Simulation summary

We ran RPBE on rescaled r2SCAN geometries on Cl trapped at a vacancy of Ta in Ta2C (P-3m1) (Cl next to 3 Ta and 3 C) (remark: not checked against measurements; the lowest interstitial has a host atom off its site, which may take a high barrier to reach; in the undisturbed crystal it would dissolve less, bind to vacancies more strongly and perhaps move faster) and found that its binding energy of interstitial chlorine to the vacancy excluding ZPE (positive for attraction) is 5.73 eV and its trapping energy of interstitial chlorine at the vacancy (positive if trapping is favourable, including r2SCAN zero-point energy) is 5.74 eV.